First-principles data

When TaNb3O8 (C2/m) is calculated with DFT-PBE, the D(E) averaged from about 0.4 eV below to about 0.4 eV above EF is 0.469 states/eV per atom.
We ran DFT-PBEsol on I₃P₃Sb₄ (Pm, monoclinic) (at 1 gigapascals) (remark: doubtful) and found that its D(E) averaged from about 0.4 eV below to about 0.4 eV above EF is 0.255 states/eV per atom.